First-principles data

[HSE06 on r²SCAN geometries] InGaZnO₄ with an amorphous structure, H atom (neighbours Zn at 1.75 Å (which has 3 O), In at 1.87 Å (4 O); nearest O at 2.76 and 2.76 Å; H at 2.13 Å) at an O vacancy holding two H (charge +1; as two H on metals; the missing O was bonded to 2 In, 1 Ga and 1 Zn; nearest metals In at 2.1 Å, Zn at 2.2 Å, Ga at 2.3 Å, In at 2.7 Å and Zn at 3.1 Å) (remark: a learned potential made the glass; the structure isn't a minimum in HSE06; this form is never the stable one in HSE06): A_iso(¹H) = 53.5 MHz, principal value of A(¹H) with the smallest magnitude = 48.9 MHz, principal ¹H hyperfine coupling constant of intermediate magnitude = 49.7 MHz, largest-magnitude eigenvalue of the ¹H hyperfine matrix = 62.0 MHz